Mo(110)/w-Al0.67Sc0.33N(0001)/Mo(110) capacitor in short circuit, 8 cation planes thick, ordered alloy with zigzag chains of the rarer cation, bcc Mo strained to fit the film, single domain, with In in place of all the outermost cations at its top interface, polarized away from the top interface, planes counted from the interface that the polarization points away from by r2SCAN+rVV10 (remark: not checked against measurements; an interface reacted) -> local density of states at the Fermi energy in cation plane 1 0.16 per eV per cation, local density of states at the Fermi energy in cation plane 2 0.0092 per eV per cation, local density of states at the Fermi energy in cation plane 3 0.0028 per eV per cation, local density of states at the Fermi energy in cation plane 4 0.00034 per eV per cation, local density of states at the Fermi energy in cation plane 5 0.00034 per eV per cation, local density of states at the Fermi energy in cation plane 6 0.0016 per eV per cation
a shorted capacitor of wurtzite AlN (0001) between Ag(001) electrodes, 8 cation planes thick, fcc Ag strained to fit the film, abrupt single-domain model, planes counted from the interface that the polarization points away from by r2SCAN+rVV10 (remark: not checked against measurements; the electrode is strained by up to 7.0%; an electrode reconstructed) -> local density of states at the Fermi energy in cation plane 1 0.0030 per eV per cation, local density of states at the Fermi energy in cation plane 2 0.0012 per eV per cation, local density of states at the Fermi energy in cation plane 3 9.2e-05 per eV per cation, local density of states at the Fermi energy in cation plane 4 1e-05 per eV per cation, local density of states at the Fermi energy in cation plane 5 6.6e-05 per eV per cation, local density of states at the Fermi energy in cation plane 6 0.00026 per eV per cation